{"formula": "orthorhombic CoFNa2O4P", "sg": "Pbcn", "xc": "r²SCAN+U", "formation energy [eV per atom]": -2.41}